At the PET-OMAD-S+D3(BJ) (machine-learned potential) level, Cu2HgGeTe2S2 (space group Pmn21) shows a bulk elastic modulus of 67 GPa.

According to PET-MAD-S 1.6 (machine-learned potential), Pd2Pb (space group Pnma) has a bulk elastic modulus of 99 GPa.